Computed values

BEEF-vdW on rev-vdW-DF2 geometries run on clean platinum (111) surface, ordered monolayer of the amine C6H7N (R-NH2 → RNH2*, R = phenyl), 3.75 molecules per nm², 1 per cell (remark: this kind of calculation missed its lab check; such changes were mostly too negative) finished: WF shift vs. uncoated substrate = -2.57 eV
optB88-vdW on rev-vdW-DF2 geometries run on OH-terminated α-Al2O3(0001) with a bridging OH density of 15.3 nm⁻², ordered monolayer of the aminosilane C15H33NSi (O-H* + R-SiMe2(NMe2) → O-SiMe2R* + HNMe2, R = undec-10-enyl), 2.04 molecules per nm², 2 per cell (remark: this kind of calculation missed its lab check; such changes were mostly too negative) finished: surface-dipole contribution to the work function change on coating (vacuum-level step, no band bending) = 0.53 eV
rev-vdW-DF2 run on clean θ-TaN(0001) slab terminated in Ta, ordered monolayer of the thiol C12H26S (R-SH → RS* + ½ H2, R = dodecyl), 3.84 molecules per nm², 2 per cell (remark: this kind of calculation missed its lab check; such changes were mostly too negative) finished: WF shift vs. uncoated substrate = -1.89 eV
optB88-vdW on rev-vdW-DF2 geometries run on bare Ru(0001), ordered monolayer of the phosphonic acid C18H39O3P (R-PO(OH)2 → RPO3* + H2, R = octadecyl), 3.97 molecules per nm², 1 per cell (remark: this kind of calculation missed its lab check; such changes were mostly too negative; noisy by about 0.05 eV) finished: WF shift vs. uncoated substrate = -1.08 eV
rev-vdW-DF2 run on bare MgO(100), ordered monolayer of the carboxylic acid C9H18O2 (R-COOH → RCOO* + H*, R = octyl, H* on a surface anion), 4.55 molecules per nm², 2 per cell (remark: this kind of calculation missed its lab check; such changes were mostly too negative) finished: surface-dipole contribution to the work function change on coating (vacuum-level step, no band bending) = 0.98 eV
BEEF-vdW on rev-vdW-DF2 geometries run on clean iridium (111) surface, ordered monolayer of the thiol C12H23F3S (R-SH → RS* + ½ H2, R = 12,12,12-trifluorododecyl), 3.93 molecules per nm², 1 per cell (remark: this kind of calculation missed its lab check; such changes were mostly too negative) finished: WF shift vs. uncoated substrate = -0.68 eV
rev-vdW-DF2 run on bare tetragonal SrTiO3(001), TiO2-ended, ordered monolayer of the thiol C6H6S (R-SH → RS* + H*, R = phenyl, H* on a surface anion), 3.3 molecules per nm², 1 per cell (remark: this kind of calculation missed its lab check; such changes were mostly too negative) finished: surface-dipole contribution to the work function change on coating (vacuum-level step, no band bending) = -0.01 eV
rev-vdW-DF2 run on clean rhodium (111) surface, ordered monolayer of the carboxylic acid C7H6O2 (R-COOH → RCOO* + ½ H2, R = phenyl), 4.6 molecules per nm², 2 per cell (remark: this kind of calculation missed its lab check; such changes were mostly too negative) finished: WF shift vs. uncoated substrate = -1.87 eV
optB88-vdW on rev-vdW-DF2 geometries run on hydroxylated wurtzite ZnO(0001), with 5.6 bridging OH per nm², ordered monolayer of the silanetriol C8H20O3Si (O-H* + R-Si(OH)3 → O-Si(OH)2R* + H2O, R = octyl), 3.7 molecules per nm², 2 per cell (remark: this kind of calculation missed its lab check; the polar slab has an unscreened field; such changes were mostly too negative; the silanes aren't cross-linked; protons moved, so the layer isn't quite the equation's product; includes a rearrangement of the surface) finished: surface-dipole contribution to the work function change on coating (vacuum-level step, no band bending) = 2.16 eV
r2SCAN+rVV10 on rev-vdW-DF2 geometries run on clean tantalum (110) surface, ordered monolayer of the phosphonic acid C7H9O3P (R-PO(OH)2 → RPO3H* + ½ H2, R = benzyl), 4.35 molecules per nm², 2 per cell (remark: this kind of calculation missed its lab check; such changes were mostly too negative) finished: WF shift vs. uncoated substrate = -2.57 eV
rev-vdW-DF2 run on clean copper (110) surface, ordered monolayer of the thiol C4H10S (R-SH → RS* + ½ H2, R = butyl), 4.46 molecules per nm², 2 per cell (remark: this kind of calculation missed its lab check; without the metal adatoms that real thiolates bind; such changes were mostly too negative; a thicker slab binds a little more weakly) finished: WF shift vs. uncoated substrate = -0.47 eV
optB88-vdW on rev-vdW-DF2 geometries run on clean (-111) surface of monoclinic ZrO2, ordered monolayer of C6H6O (R-OH → RO* + H*, R = phenyl, H* on a surface anion), 4.51 molecules per nm², 2 per cell (remark: this kind of calculation missed its lab check; such changes were mostly too negative) finished: surface-dipole contribution to the work function change on coating (vacuum-level step, no band bending) = -0.51 eV
r2SCAN+rVV10 on rev-vdW-DF2 geometries run on pristine (110) surface of rutile TiO2, ordered monolayer of the alcohol C10H5F17O (R-OH → RO* + H*, R = 1H,1H,2H,2H-perfluorodecyl, H* on a surface anion), 2.09 molecules per nm², 2 per cell (remark: this kind of calculation missed its lab check; sensitive to the slab's thickness; such changes were mostly too negative) finished: surface-dipole contribution to the work function change on coating (vacuum-level step, no band bending) = -0.72 eV
optB88-vdW on rev-vdW-DF2 geometries run on uncoated NiAl(110) substrate, ordered monolayer of the phosphonic acid C12H24F3O3P (R-PO(OH)2 → RPO3H* + ½ H2, R = 12,12,12-trifluorododecyl), 4.33 molecules per nm², 1 per cell (remark: this kind of calculation missed its lab check; such changes were mostly too negative; noisy by about 0.05 eV) finished: WF shift vs. uncoated substrate = -0.17 eV
BEEF-vdW on rev-vdW-DF2 geometries run on H-terminated Ge(111) (one H per surface Ge atom), ordered monolayer of the alkene C8H8 (Ge-H* + R-CH=CH2 → Ge-CH2CH2R*, R = phenyl), 3.61 molecules per nm², 2 per cell (remark: this kind of calculation missed its lab check; such changes were mostly too negative) finished: surface-dipole contribution to the work function change on coating (vacuum-level step, no band bending) = -0.49 eV
BEEF-vdW on rev-vdW-DF2 geometries run on bare RuAl(110), ordered monolayer of the alcohol C12H26O (R-OH → RO* + ½ H2, R = dodecyl), 5.32 molecules per nm², 2 per cell (remark: this kind of calculation missed its lab check; r2SCAN+rVV10's magnetism here may be an artefact; such changes were mostly too negative) finished: WF shift vs. uncoated substrate = -2.09 eV
BEEF-vdW on rev-vdW-DF2 geometries run on bare β-Ga2O3(010), ordered monolayer of the alcohol C10H5F17O (R-OH → RO* + H*, R = 1H,1H,2H,2H-perfluorodecyl, H* on a surface anion), 1.46 molecules per nm², 1 per cell (remark: this kind of calculation missed its lab check; such changes were mostly too negative; includes a rearrangement of the surface) finished: surface-dipole contribution to the work function change on coating (vacuum-level step, no band bending) = 0.09 eV
r2SCAN+rVV10 on rev-vdW-DF2 geometries run on uncoated AlN(10-10) substrate, ordered monolayer of the carboxylic acid C7HF5O2 (R-COOH → RCOO* + H*, R = pentafluorophenyl, H* on a surface anion), 2.59 molecules per nm², 2 per cell (remark: this kind of calculation missed its lab check; such changes were mostly too negative) finished: surface-dipole contribution to the work function change on coating (vacuum-level step, no band bending) = -0.80 eV
optB88-vdW on rev-vdW-DF2 geometries run on clean silver (111) surface, ordered monolayer of the alkyne C12H5F17 (R-C≡CH → RCC* + ½ H2, R = 1H,1H,2H,2H-perfluorodecyl), 3.47 molecules per nm², 1 per cell (remark: this kind of calculation missed its lab check; such changes were mostly too negative; noisy by about 0.05 eV) finished: WF shift vs. uncoated substrate = 0.44 eV
rev-vdW-DF2 run on clean nickel (111) surface, ordered monolayer of the phosphonic acid C12H27O3P (R-PO(OH)2 → RPO3H* + ½ H2, R = dodecyl), 4.81 molecules per nm², 1 per cell (remark: this kind of calculation missed its lab check; such changes were mostly too negative) finished: WF shift vs. uncoated substrate = -1.30 eV
optB88-vdW on rev-vdW-DF2 geometries run on (0001)-oriented alpha-quartz SiO2 substrate with 9.7 geminal surface hydroxyls per nm², ordered monolayer of the aminosilane C22H49NSi (O-H* + R-SiMe2(NMe2) → O-SiMe2R* + HNMe2, R = octadecyl), 3.25 molecules per nm², 2 per cell (remark: this kind of calculation missed its lab check; such changes were mostly too negative) finished: surface-dipole contribution to the work function change on coating (vacuum-level step, no band bending) = -1.39 eV
optB88-vdW on rev-vdW-DF2 geometries run on H-capped diamond(111), each top C atom bonded to exactly one H, ordered monolayer of the alkyne C20H38 (C-H* + R-C≡CH → C-CH=CHR*, R = octadecyl), 3.65 molecules per nm², 1 per cell (remark: this kind of calculation missed its lab check; such changes were mostly too negative) finished: surface-dipole contribution to the work function change on coating (vacuum-level step, no band bending) = -0.45 eV
rev-vdW-DF2 run on clean aluminum (111) surface, ordered monolayer of the alkyne C14H26 (R-C≡CH → RCC* + ½ H2, R = dodecyl), 4.15 molecules per nm², 2 per cell (remark: this kind of calculation missed its lab check; such changes were mostly too negative; a thicker slab binds a little more weakly) finished: WF shift vs. uncoated substrate = -1.39 eV
BEEF-vdW on rev-vdW-DF2 geometries run on clean cobalt (0001) surface, ordered monolayer of the alcohol C12H26O (R-OH → RO* + ½ H2, R = dodecyl), 3.81 molecules per nm², 1 per cell (remark: this kind of calculation missed its lab check; such changes were mostly too negative) finished: WF shift vs. uncoated substrate = -1.69 eV
r2SCAN+rVV10 on rev-vdW-DF2 geometries run on Si(111), with one OH on each top Si atom, ordered monolayer of the aminosilane C22H49NSi (O-H* + R-SiMe2(NMe2) → O-SiMe2R* + HNMe2, R = octadecyl), 2.23 molecules per nm², 2 per cell (remark: this kind of calculation missed its lab check; such changes were mostly too negative) finished: surface-dipole contribution to the work function change on coating (vacuum-level step, no band bending) = -0.28 eV
BEEF-vdW on rev-vdW-DF2 geometries run on uncoated TiN(100) substrate, ordered monolayer of the carboxylic acid C7HF5O2 (R-COOH → RCOO* + ½ H2, R = pentafluorophenyl), 3.74 molecules per nm², 2 per cell (remark: this kind of calculation missed its lab check; such changes were mostly too negative) finished: WF shift vs. uncoated substrate = 1.87 eV
r2SCAN+rVV10 on rev-vdW-DF2 geometries run on hydroxylated monoclinic HfO2(001) with 7.6 bridging OH per nm², ordered monolayer of the aminosilane C22H49NSi (O-H* + R-SiMe2(NMe2) → O-SiMe2R* + HNMe2, R = octadecyl), 2.53 molecules per nm², 2 per cell (remark: this kind of calculation missed its lab check; such changes were mostly too negative) finished: surface-dipole contribution to the work function change on coating (vacuum-level step, no band bending) = -0.32 eV
rev-vdW-DF2 run on bare Ti(0001), ordered monolayer of the thiol C6H6S (R-SH → RS* + ½ H2, R = phenyl), 3.85 molecules per nm², 2 per cell (remark: this kind of calculation missed its lab check; r2SCAN+rVV10's magnetism here may be an artefact; such changes were mostly too negative; a ring has leant over, and binds through its carbons; a packing with broken molecules is lower, so the layer may not last; without spin, though the layer may be magnetic) finished: WF shift vs. uncoated substrate = -1.46 eV
BEEF-vdW on rev-vdW-DF2 geometries run on bare ZrN(100), ordered monolayer of the phosphonic acid C8H19O3P (R-PO(OH)2 → RPO3H* + ½ H2, R = octyl), 3.82 molecules per nm², 2 per cell (remark: this kind of calculation missed its lab check; such changes were mostly too negative) finished: WF shift vs. uncoated substrate = 0.34 eV